{"formula": "(101̄0)-oriented InRh₁₂Sb₁₀Se₁₃ surface", "sg": "P3, no. 143", "xc": "r²SCAN+rVV10", "E_surf [J m-2]": 1.40}